Calculated properties

a-SiO$_2$ slab with 4.1 surface OH per nm², reaction WF6 → WF5* + F* at a full inhibitor layer of acetic acid (bound by AcOH + OH* → C2H3O2* + H2O; 3.4 per nm²), less one molecule per cell,, 1.45 nm² cell, gas at 10 Pa / transition-state theory on r2SCAN+rVV10 (remark: not checked against measurements; one patch of a glass that a learned potential made; the slab has a lower form; with estimated vibrations) / log10(ν / s⁻¹) of the reaction out of the adsorbed state at 400 °C: 10.6 / decadic logarithm of the rate coefficient in s⁻¹ for reaction out of the adsorbed state at 400 °C: 1.9
clean Ru(0001), reaction [C5H14NSi]* + HfCl4 → Cl* + [C5H14NSi]HfCl3* at a full inhibitor layer of (dimethylamino)trimethylsilane (bound by SiMe3(NMe2) → SiC5H14N* + ½ H2; 1.9 per nm²), 1.57 nm² cell, gas at 10 Pa / transition-state theory on r2SCAN+rVV10 (remark: not checked against measurements; with estimated vibrations) / log10(ν / s⁻¹) of the reaction out of the adsorbed state at 250 °C: 12.6 / decadic logarithm of the rate coefficient in s⁻¹ for reaction out of the adsorbed state at 250 °C: 1.9
clean Mo(110), reaction [C4H9S]* + Mo(NMe2)4 → NMe2* + [C4H9S]Mo(NMe2)3 (Mo(NMe2)4 = tetrakis(dimethylamido)molybdenum) at a full inhibitor layer of butanethiol (bound by BuSH → C4H9S* + ½ H2; 5.9 per nm²), 1.54 nm² cell, gas at 10 Pa / transition-state theory on r2SCAN+rVV10 (remark: not checked against measurements; an inhibitor lifts off the surface, over an unknown barrier; from a constrained structure, not a true saddle; with estimated vibrations) / log10(ν / s⁻¹) of the reaction out of the adsorbed state at 250 °C: 9.4 / decadic logarithm of the rate coefficient in s⁻¹ for reaction out of the adsorbed state at 250 °C: -57.3
a-HfO$_2$ slab with 6.7 surface OH per nm², reaction [C6H13S]* + HfCl4 → Cl* + [C6H13S]HfCl3 at a full inhibitor layer of hexanethiol (bound by HexSH + OH* → C6H13S* + H2O; 4.2 per nm²), less one molecule per cell,, 1.19 nm² cell, gas at 10 Pa / transition-state theory on r2SCAN+rVV10 (remark: not checked against measurements; a lower path may exist; from a constrained structure, not a true saddle; one patch of a glass that a learned potential made; the products lie above the transition state; the top may be a constrained point on the way into the layer; with estimated vibrations) / log10(ν / s⁻¹) of the reaction out of the adsorbed state at 250 °C: 13.5 / decadic logarithm of the rate coefficient in s⁻¹ for reaction out of the adsorbed state at 250 °C: -0.5
TiN(100) (clean surface), reaction [C4H7O]* + HfCl4 → Cl* + [C4H7O]HfCl3* at a full inhibitor layer of butanal (bound by butanal → C4H7O* + ½ H2; 5.6 per nm²), 1.78 nm² cell, gas at 10 Pa / transition-state theory on r2SCAN+rVV10 (remark: not checked against measurements; from a constrained structure, not a true saddle; with estimated vibrations) / log10(ν / s⁻¹) of the reaction out of the adsorbed state at 250 °C: 11.6 / decadic logarithm of the rate coefficient in s⁻¹ for reaction out of the adsorbed state at 250 °C: 1.5
hydroxylated m-ZrO$_2$($\bar{1}$11), bridging OH coverage 4.5 nm⁻², reaction Ru(tmm)(CO)3 → Ru(tmm)(CO)2* + CO (Ru(tmm)(CO)3 = tricarbonyl(trimethylenemethane)ruthenium) at a full inhibitor layer of 3-hexyne (bound by hexyne + H* → C6H11*; 3.0 per nm²), less one molecule per cell,, 1.33 nm² cell, gas at 10 Pa / transition-state theory on r2SCAN+rVV10 (remark: not checked against measurements; an unconfirmed saddle; the reference layer relaxed to a lower form; with estimated vibrations) / log10(ν / s⁻¹) of the reaction out of the adsorbed state at 250 °C: 13.8 / decadic logarithm of the rate coefficient in s⁻¹ for reaction out of the adsorbed state at 250 °C: -7.3
amorphous Al2O3 with 7.2 OH per nm², reaction HfI4 → HfI3* + I*, 1.11 nm² cell, gas at 10 Pa / transition-state theory on r2SCAN+rVV10 (remark: this method missed its lab check on sticking probabilities; includes a surface proton's move; one patch of a glass that a learned potential made; other bonds change too; the slab has a lower form) / log10(ν / s⁻¹) of the reaction out of the adsorbed state at 250 °C: 12.7 / decadic logarithm of the rate coefficient in s⁻¹ for reaction out of the adsorbed state at 250 °C: 10.0
amorphous TiO2 with 4.1 OH per nm², reaction [C5H7O2]* + MoO2Cl2 → Cl* + [C5H7O2]MoO2Cl* at a full inhibitor layer of acetylacetone (enol) (bound by Hacac + OH* → C5H7O2* + H2O; 2.0 per nm²), 1.46 nm² cell, gas at 10 Pa / transition-state theory on r2SCAN+rVV10 (remark: not checked against measurements; from a constrained structure, not a true saddle; one patch of a glass that a learned potential made; the constraint may raise the top; the top lies beyond the product, and no barrier on the way was located; with estimated vibrations) / log10(ν / s⁻¹) of the reaction out of the adsorbed state at 400 °C: 13.2